Calculated properties

According to DFT (PBEsol), LiTaO3 (space group R-3c) (+4.5% (0001) biaxial strain, out-of-plane dimension fixed) (remark: doubtful: two programs disagree under PBEsol) has an energy difference ΔE with respect to the unstrained lattice of 39.41 meV per atom.
According to PET-MAD-S 1.6 (machine-learned potential), W4Mo3 (space group Fmm2) (uniaxially strained by +1% along [010]) has an energy difference ΔE with respect to the unstrained lattice of 1.417 meV per atom and a uniaxial tensile stress (negative in compression) of 2.865 GPa.
At the PET-OMat-S (machine-learned potential) level, SnSi7 (space group R3) (-4.5% (11-20) biaxial strain, out-of-plane dimension fixed) shows an energy difference ΔE with respect to the unstrained lattice of 46.67 meV per atom and a mean in-plane normal stress in the tension-positive convention of -9.322 GPa.
According to GFN1-xTB (tight binding), a 2D sheet of WMoS4 (in-plane εxx = εyy = +2.25%) has an energy difference ΔE with respect to the unstrained lattice of 11.29 meV per atom and a mean in-plane 2D stress (positive = tensile) of 2.540 N/m.